Calculated properties

[r²SCAN] germanium (P63/mmc, No. 194), hexagonal-diamond structure, in tension along [10-10], other stresses relaxed: true stress σ at a tensile strain of 1% = 1.40 GPa, true stress σ at a tensile strain of 2.5% = 3.41 GPa, true stress σ at a tensile strain of 5% = 6.32 GPa, true stress σ at a tensile strain of 7.5% = 8.93 GPa, true stress σ at a tensile strain of 10% = 11.0 GPa, true stress σ at a tensile strain of 12.5% = 12.5 GPa
[RPBE on r2SCAN geometries] divanadium nitride (P-31m, No. 162), Re_i center (remark: not checked against measurements): Re defect formation energy (reference: elemental bulk Re) = 5.85 eV
[r²SCAN] 2H-tungsten diselenide, H_i center, spin-polarized, total moment 0 μB at charge state +1 and 1 μB at charge state 0 (remark: from an extrapolated curve; such barriers missed their lab check, and real ones can be far lower): classical e⁻ capture barrier (CCD curve crossing, q_initial = +1) = 0.01 eV
[DD-RSH-CAM] cubic boron arsenide, K_B center: nearest-neighbor K-As distance (charge state -1) = 2.51 Å, magnitude of the K displacement from its lattice site for defect charge -1 = 1.01 Å, nearest-neighbor K-As distance (charge state -2) = 2.57 Å, magnitude of the K displacement from its lattice site for defect charge -2 = 1.00 Å
[scalar-relativistic CCSD(T)] Fe–W pair (neutral atoms, isolated), lowest state found, impact parameter b = 0, vs. Ecm (remark: not checked against measurements; lacks spin-orbit coupling, which matters here; a point of its curve is missing; less sure, as one determinant describes the pair poorly): r_min at 3 eV = 1.561 Å
[transition-state theory with Eckart tunneling on ωB97M-V//ωB97X-D3(BJ)] the gas-phase reaction CoCp(CO) + Si(OOH)(OSiH3)3 → CoH(OOSi(OSiH3)3)Cp(CO), second reactant: a molecular model of a hydroperoxide; surface modeled: silica (remark: not checked against measurements; needs a change of spin, so may be far slower): log10 of the singlet-channel reaction efficiency k/k_coll at 100 °C in the high-pressure limit = -17.5, log10 of the singlet-channel reaction efficiency k/k_coll at 200 °C in the high-pressure limit = -15.7, log10 of the singlet-channel reaction efficiency k/k_coll at 300 °C in the high-pressure limit = -14.5, log10 of the singlet-channel reaction efficiency k/k_coll at 400 °C in the high-pressure limit = -13.6
[optB88-vdW//rev-vdW-DF2] AlH* + * → Al* + H* on Ni(111), with * a surface site (remark: this method puts whole depositions too far uphill): energy of reaction with all species adsorbed separately = -0.07 eV
[CCSD(T)//ωB97X-D3(BJ)] the gas-phase dissociative electron attachment e⁻ + CF3CHFCF3 → CF3CHCF3⁻ + F, parent molecule: 1,1,1,2,3,3,3-heptafluoropropane (remark: not checked against measurements): thermochemical threshold at 0 K = 2.08 eV
[r²SCAN] single interstitial Ni atom in a-GeSe, 0 charge state, average over supercells (remark: not checked against measurements; a learned potential made the glass): barrier to diffuse 10 Å from its lowest-energy site = 1.33 eV
[HSE06 on r2SCAN geometries] amorphous InGaZnO_x (In/Ga/Zn molar ratio 1/1/2), O atom (bonded to 2 Ga and 1 Zn; to 1 Ga and 2 Zn without the defect; 3.23 Å from the defect) at an O vacancy with one H 2.2 Å away (charge -1; as H on metal; the missing O was bonded to 2 Ga and 1 Zn; the metals nearest to the vacant site are Ga at 1.6 Å, Zn at 1.7 Å, Ga at 2.7 Å, Zn at 3.1 Å and Zn at 3.2 Å) (remark: such values missed their lab check; a learned potential made the glass; metals trap two of the electrons, and in HSE06 such forms are almost never as stable as charge +1; includes a lasting rearrangement of the glass): ¹⁷O NMR quadrupolar coupling parameter C_Q = 5.78 MHz
[RPBE//rev-vdW-DF2] the reaction CH3C(CH2)N* → CH3CN* + CH2* on Si-terminated CoSi2(111) precovered with 16.1 Si per nm², 1.12 nm² cell (remark: not checked against measurements): energy of reaction with all species adsorbed separately = 1.38 eV
[r2SCAN+rVV10] single Nb adatom at a close-packed step of Cu(100) (remark: the adatom is metastable, as it's lower once it enters or rearranges the surface; functionals disagree on its spin): energy at the lower step edge relative to the terrace = -0.772 eV